DFT results

According to LDA (VWN), PdAs2 (space group I4/mmm) has a density of states within about 0.2 eV of the Fermi level of 0.411 states/eV per atom and a mean Fermi velocity of 7.892 10⁵ m/s.